First-principles data

DFT-LDA gives the (001) face of KSbS2 (#15) (11.7 Å thick) an ionization energy of 4.8 eV.
r2SCAN+D3(BJ) predicts that a slab cut parallel to the (110) plane of LiI (~10 Å thick, outermost Li replaced by Ag) has an ionization energy of 6.1 eV.
rev-vdW-DF2 gives a sheet of CrFeBr6 (R3) (2 layers) (remark: not the ground state) an ionization energy of 6.5 eV.
GGA-PBE predicts that the (010) face of In2AlPAs2 (#8) (6.3 Å thick) has an ionization energy of 5.2 eV.
PBE+D3(BJ) predicts that a 2D form of MoSeTe (#160) (2L) (remark: doubtful) has an ionization energy of 5.4 eV.
HSE06 hybrid DFT predicts that a 2D form of 4H-SnS2 (#186) (layer number N = 1) has an ionization energy of 7.4 eV. As measured, SnS2 (P-3m1) has an ionisation energy of 6.54 eV.
GGA-PBE gives a 2D form of FePTe3 an ionization energy of 4.7 eV.
PBE0 gives a 2D form of BN (#187) (layer number N = 1) an ionization energy of 7.0 eV.
HSE06+D3(BJ) gives the (100) face of In3AsSb2 (#119) (4.5 Å thick) an ionization energy of 5.2 eV.
HSE06@PBE gives the (100) face of Cd2SSe (#31) (4.2 Å thick) an ionization energy of 6.6 eV.
DFT-LDA gives the (100) face of Cs2TiBrICl4 (#107) (7.4 Å thick) an ionization energy of 6.5 eV.
DFT-LDA predicts that a 2D form of SnGeBi4S8 (#12) (layer number N = 1) has an ionization energy of 6.4 eV.
rev-vdW-DF2 gives a 2D form of Sb3GaSeS3Te2 (#8) (layer number N = 1) (remark: doubtful) an ionization energy of 5.8 eV.
GGA-PBE predicts that a 2D form of GeSe has an ionization energy of 4.5 eV.
GGA-PBEsol gives the (100) face of orthorhombic AgInS2 (10.5 Å thick) an ionization energy of 5.7 eV.
DFT-LDA gives the (100) face of LiCuBr2 (#31) (8.0 Å thick) an ionization energy of 4.8 eV.